cubic BaSe(100) on top of fergusonite GdNbO4(110); r2SCAN+rVV10; work of separation: 0.84 J/m²; shortest distance across: 2.72 Å; interface dipole: 0.52 eV
Pt(001) in contact with antifluorite-type Li2O(110); r2SCAN+rVV10; spacing: 2.10 Å
orthorhombic FeP2(001) on top of orthorhombic LaInO3(110); r2SCAN+rVV10; work of separation: 1.99 J/m²; shortest distance across: 1.65 Å; interface dipole: 0.92 eV
Ta3Si deposited on a-HfO2; r²SCAN (remark: a learned potential made the glass; this method failed a lab check: effective work function on HfO₂); effective work function: 3.812 eV
Co3Pt deposited on a-SiO2; r²SCAN (remark: a learned potential made the glass); effective work function: 4.502 eV; work function of the parted electrode: 4.639 eV; unrelaxed work of separation: 0.826 J/m²
Ni(111) in contact with BaO-terminated cubic perovskite-type BaZrO3(001); r2SCAN+rVV10 (remark: this method failed a lab check: a work of adhesion's change between two substrates); work of separation: 1.04 J/m²; work of adhesion (at most twice the metal's surface energy): 1.04 J/m²; contact angle: 125 degrees
α-Ti3SiC2(0001) on top of trigonal SiTe2(0001); r2SCAN+rVV10; work of separation: 3.29 J/m²; shortest distance across: 2.58 Å; contact potential: -0.34 eV
Cu3Se2/Ge(110) Schottky junction; r2SCAN with HSE06 band edges (remark: this method failed its lab check); electron barrier: 0.67 eV; hole barrier: -0.02 eV
Pmmn Cu3Al(100) on F-43m InSb(110); r2SCAN+rVV10; shortest distance across: 2.61 Å; interface dipole: 0.71 eV
α-GaGeTe(0001)/tetragonal Zn3P2(101) interface; r2SCAN+rVV10 with HSE06 band edges; valence offset (film less substrate): -0.49 eV; conduction offset (film less substrate): -0.85 eV
MoSi2/4H-SiC(0001) Schottky junction; r²SCAN; interface energy: 2.50 J/m²
germanium replacing silicon at the interface between Er3Si5(11-21) and Si(001), 1.69×10¹⁴ per cm²; r²SCAN (remark: an idealized interface; this method failed its lab check); segregation energy (from the interior of Si): -0.24 eV; segregation energy (from the interior of Er3Si5): -0.19 eV; partition energy (inside Er3Si5 less inside Si): -0.05 eV; shift of the electron barrier (doped less clean): 0.00 eV
ScNiGa2 on 3C-SiC(001); r2SCAN with HSE06 band edges (remark: this method failed its lab check); electron barrier: 0.42 eV; hole barrier: 1.80 eV
P-6m2 TaN(10-10) on P-4m2 Si3Ge(210) [diamond structure (310)]; r2SCAN+rVV10 (remark: this method failed a lab check: work of separation); work of separation: 1.31 J/m²
P21/c MoO2(10-1) on I41/amd Zr9S2(101); r2SCAN+rVV10; work of separation: 3.62 J/m²; shortest distance across: 1.99 Å; contact potential: 2.76 eV
monoclinic La2Si2O7(001) on top of fcc Al(100); r2SCAN+rVV10 (remark: this method missed its lab check); electronic permittivity of the film along the normal: 3.27
monolayer PbI2 on TiC(100); r2SCAN+rVV10; unrelaxed work of separation: 0.278 J/m²; spacing: 3.454 Å; work function of the contact: 4.677 eV; change of vacuum level on adding the sheet: -0.214 eV
boron occupying Ge or Si lattice sites at the interface of Si0.75Ge0.25 on (001)-oriented silicon, 0.84×10¹⁴ per cm²; r²SCAN (remark: the alloy is an ordered stand-in); segregation energy (from the interior of Si): -0.08 eV; segregation energy (from the interior of Si0.75Ge0.25): 0.02 eV
As_Si at the NiSi2(001)/Si(001) interface, 1.69×10¹⁴ per cm²; r²SCAN (remark: an idealized interface; this method failed its lab check); segregation energy (from the interior of Si): -0.24 eV; segregation energy (from the interior of NiSi2): -0.77 eV; partition energy (inside NiSi2 less inside Si): 0.52 eV
Gd3Si5/InGaAs2(001) Schottky junction; r²SCAN; interface energy: 0.20 J/m²
P3121 BaZnO2(01-12) on Pbam PbZrO3(001); r2SCAN+rVV10 with HSE06 band edges; valence offset (film less substrate): -0.50 eV; conduction offset (film less substrate): -0.06 eV
tetragonal La2O2Te(103) on top of cubic CdS(110); r2SCAN+rVV10; work of separation: 0.70 J/m²; shortest distance across: 2.26 Å; interface dipole: -1.32 eV
orthorhombic NiGe(001) on top of orthorhombic KAs(001); r2SCAN+rVV10; shortest distance across: 2.52 Å; interface dipole: 3.19 eV
1T'-MoTe2(001) on top of orthorhombic Sn2S3(001); r2SCAN+rVV10 (remark: this method failed a lab check: work of separation); work of separation: 0.24 J/m²